Simulation summary

Compound  Symmetry  System  Method  Result
CrNiLu₂O₆  No. 14  -  r2SCAN+U  volume 10.6 A^3/atom
Ni₁₃Mn₃Er₄B₄  No. 38  -  r2SCAN  modulus of elasticity in shear 78 GPa; Young's modulus (Y) 200 GPa
kröhnkite-type Na₂Mn(SO₄)₂·2H₂O  -  -  r2SCAN+U  magnetic moment 0.00 μB per atom
γ-trititanium pentoxide  -  -  r2SCAN+U  bulk modulus B0 191 GPa
VRe  Pm-3m  -  r2SCAN  bulk modulus B0 305 GPa
AgTaSb2Te6  P-3  -  r2SCAN+rVV10  density ρ 7.24 g/cm3; decomposition energy (negative if stable) 47 meV atom⁻¹; cohesive energy per atom 3.38 eV per atom; density of states at the Fermi energy 0.52 per eV per atom
ordered Ga₀.₈Al₀.₂As  No. 82  light: sun, lifetime: 1, gap: HSE06, bands: semilocal  a photovoltaic cell's simulation (drift-diffusion, with HSE06's gap and AMSET on r2SCAN's bands)  η_cell under solar irradiation 19.5 %; open-circuit photovoltage under sunlight 0.94 V; short-circuit responsivity under the solar spectrum 254 mA/W; J–V curve fill factor under solar irradiation 81 %
V₆LiO₁₅  No. 8  -  r2SCAN  volume 12.1 A^3/atom